product complex of the gas-phase protolysis Ir(cod)Cp + CH3OH → Ir(CH3O)(cod) + CpH, singlet; cod: 1,5-cyclooctadiene by PW6B95-D3(BJ)//ωB97X-D3(BJ) (remark: not checked against measurements) -> enthalpy relative to the separated reactants at 298 K 86.0 kJ mol⁻¹
reactant complex of the gas-phase protolysis Si(CH3)2(N(CH3)2)(OH) + H2O → Si(CH3)(N(CH3)2)(OH)2 + CH4, spin-zero state by PBE0-D3(BJ)//ωB97X-D3(BJ) (remark: not checked against measurements) -> enthalpy relative to the separated reactants at 298 K -33.5 kJ mol⁻¹
reactant complex of the gas-phase ligand exchange SiH(N(CH3)2)3 + BH3 → SiH2(N(CH3)2)2 + BH2N(CH3)2, spin-zero state by ωB97M-V//ωB97X-D3(BJ) (remark: not checked against measurements) -> enthalpy relative to the separated reactants at 298 K -125.7 kJ mol⁻¹
reactant complex of the gas-phase ligand exchange Ru(EtCp)(dmpd) + AlCl3 → Ru(dmpd)Cl + Al(EtCp)Cl2, singlet; dmpd: 2,4-dimethylpentadienyl by PW6B95-D3(BJ)//ωB97X-D3(BJ) (remark: not checked against measurements) -> enthalpy relative to the separated reactants at 298 K -141.2 kJ mol⁻¹
pre-reactive complex in the gas-phase reaction of RhCl(PF3)2 with (CH3)2NNH2 forming Rh(CH3N(CH3)NH)(PF3)2 and HCl, spin-zero state by PW6B95-D3(BJ)//ωB97X-D3(BJ) (remark: not checked against measurements) -> enthalpy relative to the separated reactants at 298 K -153.9 kJ mol⁻¹
reactant complex of the gas-phase abstraction Ru(cod)(CO)3 + CH3 → Ru(cyclo[CH2CH2CHCHCH2CHCHCH])(CO)3 + CH4, doublet; cod: 1,5-cyclooctadiene by r2SCAN-D4//ωB97X-D3(BJ) (remark: not checked against measurements) -> enthalpy relative to the separated reactants at 298 K -3.9 kJ mol⁻¹
MoI4···H2O2 precursor complex on the gas-phase protolysis pathway to Mo(OOH)I3 + HI, triplet multiplicity by PW6B95-D3(BJ)//ωB97X-D3(BJ) (remark: not checked against measurements) -> enthalpy relative to the separated reactants at 298 K -43.0 kJ mol⁻¹
gas-phase Hf(CH3O)4 + OH abstraction product complex before separation into Hf(CH3O)3(HCHO) and H2O, multiplicity = 2 by PBE0-D3(BJ)//ωB97X-D3(BJ) (remark: not checked against measurements) -> enthalpy relative to the separated reactants at 298 K -149.8 kJ mol⁻¹
the reactant complex of the gas-phase silylation RuF5 + SiHCl3 → Ru(SiCl3)F4 + HF, quartet by ωB97M-V//ωB97X-D3(BJ) (remark: not checked against measurements) -> enthalpy relative to the separated reactants at 298 K -75.8 kJ mol⁻¹
intermediate in the gas-phase formation of CuCl and Al(CH3)2I from CuI and Al(CH3)2Cl via ligand exchange, singlet state, old and new bonds both present by PBE0-D3(BJ)//ωB97X-D3(BJ) (remark: not checked against measurements) -> enthalpy relative to the separated reactants at 298 K -148.5 kJ mol⁻¹
reactant complex of the gas-phase ligand exchange Cu(dmap)2 + AlCl3 → Cu(dmap)Cl + Al(dmap)Cl2, doublet; dmap: 1-dimethylamino-2-propoxide by r2SCAN-D4//ωB97X-D3(BJ) (remark: not checked against measurements) -> enthalpy relative to the separated reactants at 298 K -243.8 kJ mol⁻¹
the reactant complex of the gas-phase protolysis RhCl3 + (CH3)3CNH2 → Rh((CH3)3CNH)Cl2 + HCl, singlet by ωB97M-V//ωB97X-D3(BJ) (remark: not checked against measurements; a ground state's spin is unsure) -> enthalpy relative to the separated reactants at 298 K -187.0 kJ mol⁻¹
intermediate of the gas-phase oxidative addition MoHCp(CO)2 + H2 → MoH3Cp(CO)2, singlet state, old and new bonds both present by ωB97M-V//ωB97X-D3(BJ) (remark: not checked against measurements) -> enthalpy relative to the separated reactants at 298 K -101.2 kJ mol⁻¹
pre-reactive complex in the gas-phase reaction of RhCl(PF3)2 with (CH3)3CNH2 forming Rh((CH3)3CNH)(PF3)2 and HCl, spin-zero state by ωB97M-V//ωB97X-D3(BJ) (remark: not checked against measurements) -> enthalpy relative to the separated reactants at 298 K -169.3 kJ mol⁻¹
reactant complex of the gas-phase protolysis MgCp2 + CH3OH → Mg(CH3O)Cp + CpH, spin-zero state by PW6B95-D3(BJ)//ωB97X-D3(BJ) (remark: not checked against measurements) -> enthalpy relative to the separated reactants at 298 K -32.6 kJ mol⁻¹
reactant complex of the gas-phase insertion TaH3Cp2 + GeH2 → TaH2(GeH3)Cp2, spin-zero state by PBE0-D3(BJ)//ωB97X-D3(BJ) (remark: not checked against measurements) -> enthalpy relative to the separated reactants at 298 K -105.4 kJ mol⁻¹